tetragonal ordered CdSe₀.₅S₀.₅ (space group P4̄m2); r2SCAN+rVV10 shifted to the HSE06 gap; calculated absorption onset relative to the band gap: 0.03 eV; direct absorption edge (α = 10 μm⁻¹): 3.11 eV; direct absorption coefficient at 589 nm: 4.5 per μm; ideal solar cell efficiency for a 0.5 μm thick absorber with direct absorption only: 26.4 %
BiSbO3 (space group C2/c); r2SCAN; average volume of bismuth atoms by Bader partitioning: 19.3 Å3; average volume of antimony atoms by Bader partitioning: 22.1 Å3; average volume of oxygen atoms by Bader partitioning: 14.9 Å3
Sc5Ga2As (space group Amm2); r2SCAN; net magnetic moment μ: 0.00 μ_B/atom
monoclinic Sr₈AgSn₂ (space group C2/m); r2SCAN; shortest Sr–Ag distance: 3.36 Å; shortest Sr–Sn distance: 3.37 Å
tetragonal TlInCl₄ (space group I4₁/amd); r2SCAN+rVV10; electron effective mass m_n* (density of states): 3.3 m₀; effective density of states in the conduction band at 300 K: 1.5e+20 cm^-3; ΔE to next CB: 0.00 eV; m_h*: 1.7 m₀; m*_DOS,h: 4.2 m₀; effective valence band density of states (300 K): 2.2e+20 cm^-3
monoclinic Co₃Rh₂Ir₄ (space group C2/m); r2SCAN; Co 3d electron count per atom (filled states): 7.6; centre of gravity of the occupied Co 3d states with respect to the Fermi energy: -2.79 eV; Rh 4d electron count per atom (filled states): 8.2; centre of gravity of the occupied Rh 4d states with respect to the Fermi energy: -3.17 eV; Ir 5d electron count per atom (filled states): 7.9; centre of gravity of the occupied Ir 5d states with respect to the Fermi energy: -3.69 eV
orthorhombic Zr₆Bi₂Te (space group Amm2); r2SCAN; C_abs/V of a small sphere in water (400–700 nm): 16 μm²/μm³; C_abs/V of a small sphere in water (700–1350 nm): 4.3 μm²/μm³
monoclinic Na₆Br₅Cl (space group C2/m); HSE06; calculated bandgap energy: 5.56 eV
rhombohedral La₂CoPtO₆ (space group R3̄); HSE06; calculated bandgap energy: 3.33 eV
rhombohedral Ca₄MgZnIn₂ (space group R3̄m); r2SCAN; color coordinate L*: 80; color coordinate a*: -6; b* coordinate in CIELAB colour space: -3; CIELAB chroma C*: 7
La4AgAl (space group P21/m); r2SCAN; hyperbolic window width: 0.00 eV; average imaginary part of the interband relative permittivity (800–2500 nm): 46
cubic UNi₄Al (space group F4̄3m); r2SCAN; G: 70.5 GPa; modulus of elasticity: 186 GPa; Poisson's ratio (μ): 0.32; ρ_calc: 10.3 g/cm3; bulk modulus (K): 174 GPa; A_U: 0.18
cubic PdCr₂S₄ (space group Fd3̄m); r2SCAN; μ_0M_s: 0.43 T; spin polarization of the density of states at the Fermi level: 37 %
hexagonal ordered PtIn₀.₅Al₀.₅ (space group P6₃/mmc); r2SCAN; average imaginary part of the interband relative permittivity (800–2500 nm): 17
orthorhombic BaZn₄Ga₂ (space group Cmmm); r2SCAN; shortest Zn–Ga distance: 2.58 Å; shortest Ba–Ga distance: 3.39 Å
monoclinic La₆AgIn₃ (space group P2₁/m); r2SCAN; Fermi-level density of states: 0.87 per eV per atom
tetragonal SrMg₂ZnIn (space group I4mm); r2SCAN; V/N: 26.1 Å³/atom
hexagonal RaTcO₃ (space group P6₃/mmc); r2SCAN; m_e*: 1.70 m₀
monoclinic Ba₂CaGa₂As₄ (space group C2/m); r2SCAN+rVV10; Ba 5p electron count per atom (filled states): 6.0; mean energy of the filled barium 5p states measured from the valence band edge: -13.71 eV; Ga 4s electron count per atom (filled states): 1.1; mean energy of the filled gallium 4s states measured from the valence band edge: -7.17 eV; Ga 4p electron count per atom (filled states): 1.9; As 4s electron count per atom (filled states): 1.7
rhombohedral ordered Zr₀.₇₅Ti₀.₂₅S₂ (space group R3̄m); r2SCAN+rVV10 shifted to the HSE06 gap; calculated absorption onset relative to the band gap: 0.36 eV; direct absorption edge (α = 10 μm⁻¹): 2.17 eV; direct absorption coefficient at 589 nm: 7.9 per μm; ideal solar cell efficiency for a 0.5 μm thick absorber with direct absorption only: 23.9 %
Zr4Cu3 (space group I4/mmm); r2SCAN; (ρλ)_max (worst transport axis): 22.3 ×10⁻¹⁶ Ω m²
tetragonal NbFe₅Al₄ (space group P4/mmm); r2SCAN; (ρλ)_max (worst transport axis): 42.0 ×10⁻¹⁶ Ω m²
Ba2TeF2 (space group I4/mmm); r2SCAN+rVV10; average Bader charge of Ba: 1.56 e; average Bader charge of Te: -1.40 e; average Bader charge of F: -0.86 e
RuBr2F6 (space group P-1); r2SCAN+rVV10; Ru 4d electron count per atom (filled states): 5.2; mean energy of the filled ruthenium 4d states measured from the valence band edge: -4.34 eV; Br 4p electron count per atom (filled states): 4.4; mean energy of the filled bromine 4p states measured from the valence band edge: -2.79 eV; F 2p electron count per atom (filled states): 5.5; mean energy of the filled fluorine 2p states measured from the valence band edge: -3.13 eV